{"compound": "AlN (aluminum nitride)", "space_group": "Fm-3m, #225", "system": "at 3 gigapascals", "method": "GGA-PBE", "enthalpy relative to the wurtzite structure [meV/atom]": 127.7}